DFT results

HfZr2S2Te2Se2 (Cm, no. 8) by HSE06+D3(BJ) → electronic DOS in a window of about ±0.4 eV centered on the Fermi energy 0.114 states/eV per atom
Sc6Al2O (Fm-3m), S substituting for O, 1 in 4 by LDA → electronic DOS in a window of about ±0.4 eV centered on the Fermi energy 0.979 states/eV per atom
Co4NiSi10 (I4/mmm, no. 139), Ir at the Co position (IrCo) (site 2 of 2), doped with 6.25% iridium by r2SCAN → electronic DOS in a window of about ±0.4 eV centered on the Fermi energy 0.273 states/eV per atom
Y3PtGa3Sn2 (P31m, no. 157), neutral Sn vacancy defect (VSn), 27-atom simulation cell by r²SCAN+SOC → electronic DOS in a window of about ±0.4 eV centered on the Fermi energy 0.425 states/eV per atom
Ba3Au3In6SiGe2 (Fmm2, no. 42) by PBEsol → electronic DOS in a window of about ±0.4 eV centered on the Fermi energy 0.361 states/eV per atom, formation energy referenced to the I4mm phases of BaAuIn2Ge and BaAuIn2Si 0.157 meV/atom
In3B3P5As (P3m1, no. 156), Al at the In position (AlIn) (site 2 of 3), 1 of 9 replaced by TM → electronic DOS in a window of about ±0.4 eV centered on the Fermi energy 0.106 states/eV per atom
Hf3Rh2In3 (P31m, no. 157) by rev-vdW-DF2 → electronic DOS in a window of about ±0.4 eV centered on the Fermi energy 0.453 states/eV per atom
Sc2Ni5Cu5 (Pmmm) by r²SCAN+SOC → electronic DOS in a window of about ±0.4 eV centered on the Fermi energy 0.693 states/eV per atom
La8Ir3PdAu4 (R-3m, no. 166), neutral Ir vacancy defect (VIr), 32-atom simulation cell by PBEsol → electronic DOS in a window of about ±0.4 eV centered on the Fermi energy 0.634 states/eV per atom
BaZnIn3 (I4mm, no. 107) by PBEsol → electronic DOS in a window of about ±0.4 eV centered on the Fermi energy 0.365 states/eV per atom
TiNiSi4 (C2/m, no. 12), neutral Ni vacancy defect (VNi), 36-atom simulation cell by PBEsol → electronic DOS in a window of about ±0.4 eV centered on the Fermi energy 0.383 states/eV per atom
Pt8Ag4Se15S (Pm) by rev-vdW-DF2 → electronic DOS in a window of about ±0.4 eV centered on the Fermi energy 0.451 states/eV per atom